formula  symmetry  system  functional  remark  result
tetragonal Al3Ti  I4/mmm, no. 139  argon interstitial (Ar_i), Ar occupying the site of a dislodged Al atom, at 1 bar Ar partial pressure, if no compound precipitates  DFT-r2SCAN  not checked against measurements; the lowest interstitial has a host atom off its site, which may take a high barrier to reach; in the undisturbed crystal it would dissolve less, bind to vacancies much more strongly and perhaps move faster  log10 of the argon solubility (atoms per host atom) at 100 °C -120.0; log10 of the argon solubility (atoms per host atom) at 400 °C -69.3; log10 of the argon solubility (atoms per host atom) at 800 °C -45.8
bare, unpassivated (101) surface of the anatase polymorph of TiO2  -  intact adsorbed MoOCl4, surface coverage 0.86 nm⁻²  r2SCAN on r2SCAN+rVV10 geometries  partly dissociated, with a bond stretched by over 18%; at best metastable, as a reacted form is lower  vacuum level with the adsorbate relative to that of the adsorbate-free surface 0.50 eV
a-InGaZnO4 (6.9 OH/nm²)  -  band of the bend of OH bonded to Ga and W (mixed with the symmetric Ga-O stretch of OH bonded to Ga and W; the 2nd highest in wavenumber of 3 such; one mode per cell) at the reacting site after the step O-WF5* + H2O → O-WF4(OH)* + HF (earlier: WF6 binds at O-H and loses F as HF), cell area 1.2 nm²  rev-vdW-DF2  such values missed their lab check in r2SCAN+rVV10; one small patch, and a learned potential made the glass; the product may have lower forms  band position (harmonic approximation) 676 cm-1
hydroxylated monoclinic HfO2(-111) with 2.3 singly coordinated (terminal) OH, 2.3 bridging OH and 2.3 H2O per nm²  -  reaction O-H* + Ta(NMe2)5 → O-Ta(NMe2)4* + HNMe2 (first ligand exchange), 1.31 nm² surface cell  r2SCAN+rVV10  this method missed its lab check on barriers; the path ends above the lowest product, and the step's own rise may be far lower  energetic span δE, max(Ej − Ei) with state j after state i, desorption included 0.74 eV
alpha-Al2O3  R-3c, no. 167  chlorine-gallium pair (Cl_O–Ga_Al), charge 0, spin 1/2, about C1 symmetry, nucleus: O with 3 Al at 1.81 to 1.93 Å and 1 Ga at 1.90 Å, 1.9 Å from the atom with the most spin  PBEsol on HSE06 geometries  this charge is never the stable one  ¹⁷O isotropic hyperfine coupling constant -143 MHz; uniaxial hyperfine constant b of the oxygen-17 nucleus (A∥ = a + 2b) -18.3 MHz; oxygen-17 quadrupole coupling constant (QCC) 1.54 MHz; net spin within the atom's Voronoi cell 0.117 electrons
Si-H oxidation of SiH3-H by ClO⁻(aq)  -  3 extra explicit H2O, [etchant] = 1 M, multistep oxidation pathway  ωB97M-V/SMD//B3LYP-D4  this method missed its lab check; only the oxidant's O transfer was searched, and its Cl transfer may be much faster  gas-phase electronic contribution to the activation free energy at 25 °C 16.0 kJ/mol; solvation contribution to the Gibbs free energy of activation (implicit solvent, 25 °C) 28.4 kJ/mol; contribution of the zero-point energy change to the free energy of activation at 25 °C 6.7 kJ/mol; thermal enthalpy component of the free energy barrier at 25 °C -2.3 kJ/mol; entropic contribution (−TΔS‡) to the Gibbs free energy of activation at 25 °C 44.9 kJ/mol
α-cristobalite SiO2(101) surface with a single-silanol density of 4.9 nm⁻²  -  reaction O-H* + CrCp2 → O-Cr(C5H5)* + CpH (first ligand exchange), 1.63 nm² surface cell  r2SCAN+rVV10  this method missed its lab check on barriers; a spin crossing wasn't calculated  energy barrier measured from the adsorbed state 1.06 eV; relative energy of the transition state (zero = separated reactants) 0.31 eV; Ea,rev (from adsorbed products) 0.85 eV
AlN  -  boron-hydrogen pair (B_Al–H_i), charge 0, spin 1/2, about Cs symmetry, nucleus: Al with 4 N at 1.89 to 1.93 Å, 3.13 Å from the atom with the most spin, mean of 2 alike  r2SCAN on HSE06 geometries  this charge is never the stable one; the isotropic part lacks core polarization  isotropic ²⁷Al HFCC 21.1 MHz; axial part b of the aluminum-27 hyperfine interaction (A∥ = A_iso + 2b) 1.47 MHz
the transition state of the gas-phase ligand exchange Nb(CH3O)5 + SiH3N(CH3)2 → Nb(N(CH3)2)(CH3O)4 + SiH3OCH3  -  singlet path, step 2 of 2  ωB97X-D3(BJ)  -  modulus of the imaginary frequency ω‡ 68 cm-1; Hirshfeld partial charge summed over the first reactant's atoms 0.06 e
Σ3 (55-1)/(117)[1-10] asymmetric tilt grain boundary in fcc Cu  -  loaded normal to the GB at 0 K, lateral dimensions fixed, 53-site bicrystal, minimum width 2.5 Å, GB spacing 13 Å, 450 eV cutoff, strain relative to the clean bicrystal length, tension positive  DFT-r2SCAN  -  σnn(ε = 0%) 0.0 GPa; σnn(ε = 3%) 5.2 GPa; σnn(ε = 6%) 9.2 GPa; σnn(ε = 9%) 12.7 GPa; σnn(ε = 12%) 13.7 GPa; σnn(ε = 13.5%) 14.8 GPa
reaction TaH2(NH3)Cp2* → TaH(NH3)Cp2* + H* on N-terminated ε-TaN(10-11)  -  -  harmonic transition-state theory on rev-vdW-DF2  this method missed its lab check on barriers; an adsorbate's ring lies on the surface, and has nearly left its metal  log10(kf/s⁻¹) at 200 °C 7.6; log10(kf/s⁻¹) at 300 °C 8.6; log10(kf/s⁻¹) at 400 °C 9.3; log10 of the site-normalized backward rate constant in s⁻¹ at unit coverages, 300 °C 3.8
Si(110) slab with H atoms on the remaining surface sites  -  band of the bend of SiH bonded to three Si (the lower in wavenumber of 2 such; one mode per cell) beside the reacting site before the step SiH3CH3(g) → SiH2CH3* + H* (at two bonded surface atoms (bare Si and bare Si)), cell area 1.3 nm²  rev-vdW-DF2  not checked against measurements  absolute IR intensity A per cell (E-field perpendicular to the surface) 0.5 km/mol